Simulation summary

crystal; space group; case; theory; result
Al3Sc; Pm-3m; Sb on Al's site; r²SCAN; "Sb Bader charge -1.59 e; Sb site moment, m(Sb) 0 μ_B; minimum Sb-Sc distance 2.89 angstrom; minimum Sb-Al distance 2.99 angstrom"
rutile germanium dioxide; No. 136; Sb at the Ge position next to Ga at the Ge position, charge 0, atom: Sb with 6 O at 1.93 to 1.97 Å, part of the defect; r²SCAN; Sb Bader charge q (ground state) 3.13 e